{"compound": "PaPuGa6", "space_group": "P-6m2", "method": "r2SCAN meta-GGA", "reflectivity at 450 nm [%]": 52, "reflectivity at 550 nm [%]": 58, "reflectivity at 633 nm [%]": 60, "reflectivity at 650 nm [%]": 60}